Computed values

Cu2SnTe3 in Imm2, Pb substituting for Cu, 1 in 10; LDA (remark: doubtful: it includes the strain energy of another functional's geometry); substitution energy: 0.9 eV
Ti10Sn7 in P-31m, Sc incorporated on the Ti sublattice (14-fold site), sublattice concentration 1/20; HSE06 (remark: doubtful: it includes the strain energy of another functional's geometry); substitution energy: -0.1 eV
ZrIrP in Pnma, S incorporated on the P sublattice, sublattice concentration 1/8; HSE06; substitution energy: 1.6 eV
La2CoAl8 in Cmmm, Hg incorporated on the Al sublattice (site 3 of 3), sublattice concentration 1/24; r2SCAN-L (remark: doubtful: the cell isn't fully relaxed); substitution energy: 0.9 eV